Calculated properties

crystal & space group & system & method & result \\
\hline
Ga$_3$Al$_3$As$_5$Sb & Cm & +1% equibiaxial strain in (001) & r²SCAN & hole conductivity effective mass (directional harmonic mean) 0.185 mₑ; strain energy 2.284 meV/atom; average in-plane normal stress (+ tensile, − compressive) 1.560 GPa \\
BaPbZr2O6 & Amm2 & - & HSE06@PBE & calculated electronic band gap 5.00 eV \\